Within RPBE, a single Mn adatom at a B step (with a triangular microfacet) of Ir(111) is found to have an energy at the step's foot relative to the terrace of -0.601 eV.

Within RPBE, a lone Sn adatom at a square-microfaceted A step on Ag(111) is found to have an energy at the step's foot relative to the terrace of -0.664 eV.

a single Ag adatom at a B step (with a triangular microfacet) of Ru(0001) was studied in DFT (PBEsol), where its energy at the step's foot relative to the terrace equals -0.450 eV.